YScV2Si4S4 [No. 107], +0.8% (001) biaxial strain
functional: DFT (PBEsol)
density of states within about 0.4 eV of the Fermi energy: 0.452 states/eV per atom
E(ε) − E(0): 1.566 meV per atom
direction-averaged in-plane stress σ_ip (positive for tension): 2.123 GPa